DFT results

ordered Mg0.5Hg0.5Se (space group P6_3mc, no. 186) by DFT-LDA (remark: doubtful: the gap is so narrow that the bands may be crossed or inverted) → theoretical band gap E_g 0.14 eV
Au5Ag (space group P2/m, no. 10), +1.2% (001) biaxial strain by DFT (PBE) → theoretical band gap E_g 0.00 eV